Task: estimate the DFT-PBEsol result for F substituting for O (F_O) (next to 1 P) in tetragonal Y2VPO8 (#119) (1 out of 24).
Answer: total spin magnetic moment of the cell 1 μB and largest local spin magnetic moment μ_spin 0.333 μB

Q: What does DFT-PBEsol give for a neutral Ti vacancy defect (Vac_Ti) (next to 10 Si, 2 Ti and 2 W) in monoclinic Ti3WGeSi7 (#3) (supercell of 36 atoms)?
A: The N(E) within ~0.4 eV of E_F is 0.346 states/eV per atom.

Q: What does r2SCAN+rVV10 give for a free-standing 2D crystal of ScSb5Se6Te3 (remark: doubtful)?
A: The valence band maximum below the vacuum level is 4.89 eV.

Task: estimate the DFT-r2SCAN result for Si substituting for Ag (Si_Ag) in tetragonal Ti2Ag (#139) (1 out of 9).
Answer: lattice parameter a 2.953 angstrom, unit cell dimension c 11.66 angstrom, mean distance between the dopant and its 12 nearest neighbours 2.889 angstrom and per-atom volume change ΔV/V_0 -0.779 %

Q: What does HSEsol give for a free-standing 2D crystal of trigonal HgGaTeI (#156) (thickness of 2 layers) (remark: doubtful)?
A: The valence band maximum below the vacuum level is 5.36 eV.

Task: estimate the optB88-vdW result for a neutral Pt self-interstitial (Pt_i) in trigonal Sr6RhPt (#163) (supercell of 32 atoms).
Answer: N(E) within ~0.4 eV of E_F 0.531 states/eV per atom

Q: What does PBEsol+D3 give for monoclinic Al2TeSeS3 (#8) (remark: doubtful: it includes the strain energy of another functional's geometry)?
A: The enthalpy of mixing ΔH_mix from the C2/m end members Al2Te2S3 and Al2Se2S3 is -0.280 meV/atom.

Task: estimate the optB88-vdW+U result for orthorhombic CaZnO2 (#59).
Answer: m_e* 0.32 m0